Calculated properties

NbMoCo4 (F-43m) by MACE-MPA-0 (machine-learned potential) -> G_VRH 68.39 GPa, E_VRH 185.2 GPa, C11 301.0 GPa, C12 167.3 GPa, C44 69.45 GPa, νH 0.354
NaCdSi (P4/nmm, No. 129) by MACE-MPA-0 (machine-learned potential) -> G_VRH 14.24 GPa, E_VRH 37.27 GPa, C11 53.64 GPa, C12 13.05 GPa, C13 27.41 GPa, C33 52.46 GPa
CaLa2O4 (Fd-3m) by MACE-MPA-0+D3(BJ) (machine-learned potential) -> G_VRH 38.41 GPa, E_VRH 100.9 GPa, C11 132.5 GPa, C12 68.83 GPa, C44 43.53 GPa, νH 0.313
Cd2Zn5Te7 (R3m) by PET-OMAD-S (machine-learned potential) -> G_VRH 19.90 GPa, E_VRH 52.11 GPa, C11 75.48 GPa, C12 30.99 GPa, C13 28.09 GPa, C33 84.65 GPa
Cs2CdGeO4 (I-4, No. 82) by PBEsol -> G_VRH 17.50 GPa, E_VRH 47.35 GPa, C11 106.7 GPa, C12 33.93 GPa, C13 46.25 GPa
FeNi2Au (R-3m, No. 166) by EAM (force field) -> G_VRH 35.17 GPa, E_VRH 96.95 GPa, C11 190.2 GPa, C12 106.8 GPa, C13 94.70 GPa, C33 222.8 GPa
PbCdSn4S6 (P2/m) by MACE-MPA-0 (machine-learned potential) -> G_VRH 18.56 GPa, E_VRH 50.00 GPa, νH 0.347, polycrystalline longitudinal elastic wave velocity vl 3.783 km s⁻¹, S-wave velocity of the polycrystalline material 1.832 km s⁻¹, elastic Debye temperature θD 210.5 K
TiNi3 (P21/m) by PET-OMat-S (machine-learned potential) -> G_VRH 76.57 GPa, E_VRH 202.2 GPa, energy relative to the I4/mmm phase -3.80 meV per atom, νH 0.320, polycrystalline longitudinal elastic wave velocity vl 6.048 km s⁻¹, S-wave velocity of the polycrystalline material 3.110 km s⁻¹
TaNb2N3 (R32, No. 155) by PBEsol -> G_VRH 237.3 GPa, E_VRH 579.5 GPa, C11 625.5 GPa, C12 219.4 GPa, C13 151.9 GPa, C33 825.5 GPa
ZrIr3Ge4 (Pm, No. 6) by MACE-MPA-0 (machine-learned potential) -> G_VRH 44.35 GPa, E_VRH 121.1 GPa, νH 0.365, polycrystalline longitudinal elastic wave velocity vl 4.221 km s⁻¹, S-wave velocity of the polycrystalline material 1.946 km s⁻¹, elastic Debye temperature θD 253.9 K
Al6N5Sb (R3) by PET-OMAD-S (machine-learned potential) -> G_VRH 74.70 GPa, E_VRH 191.1 GPa, C11 258.2 GPa, C12 102.0 GPa, C13 75.78 GPa, C33 272.5 GPa
CoAgAl (P3m1, No. 156) by PET-OMat-S (machine-learned potential) -> G_VRH 40.37 GPa, E_VRH 108.0 GPa, C11 168.1 GPa, C12 93.15 GPa, C13 71.59 GPa, C33 192.9 GPa
double perovskite cesium sodium scandium chloride (Fm-3m, No. 225) by PBEsol -> G_VRH 12.71 GPa, E_VRH 32.05 GPa, C11 44.28 GPa, C12 11.44 GPa, C44 10.69 GPa
NbNiSi (Imma, No. 74) by SevenNet-0 (machine-learned potential) -> G_VRH 66.89 GPa, E_VRH 181.1 GPa, energy relative to the Pnma phase 110.3 meV per atom, νH 0.354, polycrystalline longitudinal elastic wave velocity vl 6.282 km s⁻¹, S-wave velocity of the polycrystalline material 2.988 km s⁻¹
BaLaPt (P4/nmm, No. 129) by r2SCAN -> G_VRH 7.58 GPa, E_VRH 21.27 GPa, C11 53.43 GPa, C12 24.86 GPa, C13 28.97 GPa, C33 55.60 GPa
Cs2MnF4 (I4/mmm) by MACE-MPA-0 (machine-learned potential) -> G_VRH 15.25 GPa, E_VRH 39.80 GPa, νH 0.305, polycrystalline longitudinal elastic wave velocity vl 3.488 km s⁻¹, S-wave velocity of the polycrystalline material 1.847 km s⁻¹, elastic Debye temperature θD 222.6 K